Calculated properties

NbNiGe2Si2 in No. 5
functional: r²SCAN
density of states N(E) averaged over approximately EF ± 0.2 eV: 0.642 states/eV per atom

BaPbSn2O6 in No. 38
functional: PBEsol
softest optical mode frequency at q = 0 (negative if unstable): -34.91 cm⁻¹

NbZr3O8 in Pmmm
functional: r²SCAN
remark: doubtful
density of states N(E) averaged over approximately EF ± 0.4 eV: 0.330 states/eV per atom

rutile SnO2 in No. 136, (001)-plane biaxial strain: +2%
functional: PBE
remark: doubtful: the gap is so narrow that the bands may be crossed or inverted
calculated Eg: 0.09 eV
expt.: unstrained SnO2 (P42/mnm): band gap 3.6 eV (bulk)